Simulation summary

Compound; Symmetry; System; Theory; Remark; Result
heavily arsenic-doped 3C-SiC (F-43m) with 0.926% carbon-site substitution (4.5×10²⁰ cm⁻³); -; regularly spaced neutral dopants, constrained to the pristine r2SCAN cell, no SO coupling; TASK on r²SCAN geometries; not checked against measurements; Fermi level position with respect to the conduction band edge (EF − Ec) 0.297 eV
GeSi3; P-4m2, No. 115; silicon-site iridium, at the 1c position of the ordered alloy, a site surrounded by 4 Si at 2.36 Å on average, with chemical potentials set to their elemental values; rev-vdW-DF2 with HSE06 band edges; not checked against measurements; "defect formation enthalpy with the Fermi energy at midgap 0.40 eV; stable charge state q at midgap EF 1 e"
α-cristobalite SiO2(101) with 4.9 single silanols per nm²; -; N atom (bonded to 2 C and Al) of intact adsorbed Al(NMe2)3, coverage 0.61 per nm²; r²SCAN on r²SCAN+rVV10 geometries; at best metastable, as a reacted form is lower; "ground-state Bader charge of N -1.49 e; Bader charge of N with the core hole (hole charge included) -1.29 e; number of electrons gained by the adsorbate on core-hole formation from Bader analysis, which overestimates the charge transfer 0.10"
gas-phase EI fragmentation pathway MnO2F + e⁻ → MnO2 + F⁺ + 2e⁻; -; -; r²SCAN-D4//ωB97X-D3(BJ); "not checked against measurements; a ground state's spin is unsure"; Eth (thermochemical, 0 K) 22.20 eV